First-principles data

Q: What does r²SCAN+rVV10 give for monoclinic HfTe3 (space group P21/m, no. 11)?
A: The calculated band gap is 0.0 eV.

Task: estimate the r2SCAN meta-GGA result for tetragonal NpCuPO (space group P4/nmm, no. 129).
Answer: calculated band gap 0.0 eV

Task: estimate the HSE06 hybrid DFT result for CaSb4Te7 (space group P-3m1).
Answer: calculated band gap 0.6 eV

Q: What does r²SCAN+rVV10 give for GaAl3 (space group Pm-3m)?
A: The calculated band gap is 0.0 eV.

Q: What does HSE06 hybrid DFT give for monoclinic W3As2O12 (space group P21/c, no. 14)?
A: The calculated band gap is 4.8 eV.

Q: What does HSE06 hybrid DFT give for monoclinic K2ThMo3O12 (space group C2/c, no. 15)?
A: The calculated band gap is 5.0 eV.

Q: What does r2SCAN meta-GGA give for tetragonal CaZr2Pd9 (space group P4/mmm, no. 123)?
A: The calculated band gap is 0.0 eV.

Q: What does r²SCANh give for scheelite-type EuMoO4?
A: The calculated band gap is 0.7 eV.